an MFM capacitor at V = 0 (film: Pca21 Hf$_{0.5}$Zr$_{0.5}$O$_{2}$ (001), both electrodes: W (110)) (8 cation planes thick, ordered alloy, bcc W strained to fit the film, abrupt single-domain model, polarization counted from cubic fluorite, with 1/2 O removed and 1/2 N added for each outermost cation at its top interface, polarized toward the top interface) was studied in PBEsol with a finer k-mesh on r2SCAN+rVV10 geometries (remark: the same calculation in HSE06 missed its lab check), where its electron barrier (interface that the polarization points away from) equals 1.28 eV, its electron barrier (interface that the polarization points toward) equals 1.02 eV, its hole barrier (interface that the polarization points away from) equals 2.76 eV and its hole barrier (interface that the polarization points toward) equals 3.02 eV.
an MFM capacitor at V = 0 (film: Pca21 ZrO$_{2}$ (001), both electrodes: Rh (111)) (monodomain ferroelectric 8 cation layers thick, fcc Rh strained to be commensurate with it, sharp interfaces, zero of polarization at cubic fluorite) was studied in RPBE on r2SCAN+rVV10 geometries (remark: the same calculation in HSE06 missed its lab check), where its electron barrier (interface that the polarization points away from) equals 1.81 eV, its electron barrier (interface that the polarization points toward) equals 2.16 eV, its hole barrier (interface that the polarization points away from) equals 2.14 eV and its hole barrier (interface that the polarization points toward) equals 1.79 eV.